Computed values

Task: estimate the PET-MAD-S 1.6 (machine-learned potential) result for Mo6AlSn (space group Pm-3).
Answer: Hill shear modulus 117.6 GPa, Young's modulus E in the Hill approximation 292.8 GPa, elastic stiffness c11 388.2 GPa, elastic stiffness c12 93.36 GPa, elastic stiffness c44 101.0 GPa and Poisson's ratio (Hill) 0.245

Task: estimate the PET-OMat-S (machine-learned potential) result for FeNi2Pt (space group Pmmm).
Answer: Hill shear modulus 79.99 GPa, Young's modulus E in the Hill approximation 210.1 GPa, Poisson's ratio (Hill) 0.313, aggregate compressional wave velocity V_P 4.885 km/s, polycrystalline transverse sound velocity 2.547 km/s and Debye temperature from elastic wave velocities 366.6 K

Task: estimate the MACE-MPA-0 (machine-learned potential) result for Li2CrSe2 (space group P-4m2).
Answer: Hill shear modulus 14.12 GPa, Young's modulus E in the Hill approximation 36.19 GPa, elastic stiffness c11 52.18 GPa, elastic stiffness c12 15.51 GPa, elastic stiffness c13 18.26 GPa and elastic stiffness c33 40.79 GPa

Task: estimate the MACE-MPA-0 (machine-learned potential) result for Hf4SnO10 (space group C2/m).
Answer: Hill shear modulus 107.6 GPa, Young's modulus E in the Hill approximation 281.9 GPa, Poisson's ratio (Hill) 0.310, aggregate compressional wave velocity V_P 6.239 km/s, polycrystalline transverse sound velocity 3.274 km/s and Debye temperature from elastic wave velocities 490.9 K

Q: What does MACE-MPA-0 (machine-learned potential) give for fluorite-type MgF2 (space group Fm-3m)?
A: The Hill shear modulus is 40.23 GPa, the Young's modulus E in the Hill approximation is 106.3 GPa, the elastic stiffness c11 is 266.9 GPa, the elastic stiffness c12 is 15.41 GPa and the elastic stiffness c44 is 14.02 GPa.
Measurements on MgF2 (P42/mnm) find a shear modulus of 54.7 GPa and a Young's modulus of 114 GPa (298 K, Irtran 1).

Q: What does CHGNet 0.3.0 (machine-learned potential) give for MnAu (space group Pm-3m) (remark: not the ground state)?
A: The Hill shear modulus is 15.16 GPa, the Young's modulus E in the Hill approximation is 43.30 GPa, the elastic stiffness c11 is 107.6 GPa, the elastic stiffness c12 is 96.70 GPa, the elastic stiffness c44 is 29.23 GPa and the Poisson's ratio (Hill) is 0.428.

Task: estimate the PET-OMat-S (machine-learned potential) result for Rb5Cd2As3 (space group I4/mmm).
Answer: Hill shear modulus 10.38 GPa, Young's modulus E in the Hill approximation 26.21 GPa, elastic stiffness c11 27.57 GPa, elastic stiffness c12 16.90 GPa, elastic stiffness c13 10.35 GPa and elastic stiffness c33 34.94 GPa

Task: estimate the PBE result for Cd3Hg2S3Se2 (space group R3m).
Answer: Hill shear modulus 15.52 GPa, Young's modulus E in the Hill approximation 42.05 GPa, elastic stiffness c11 74.04 GPa, elastic stiffness c12 37.74 GPa, elastic stiffness c13 32.95 GPa and elastic stiffness c33 79.79 GPa